Calculated properties

reaction IrCp(CO)2(g) + 29/4 O2(g) → Ir(s) + 7 CO2(g) + 5/2 H2O(g) | ωB97M-V with measured sublimation enthalpies (remark: this method missed its lab check) | 298 K reaction enthalpy -32.46 eV
gaseous [InMe]2 | PBE0-D3(BJ) | distance from the central In to the ligand C atom 2.208 Å | intrinsic atomic orbital charge on the central In 0.35 e | central-atom In charge from Bader charge analysis 0.45 e | d(M···M), M = central atom 3.000 Å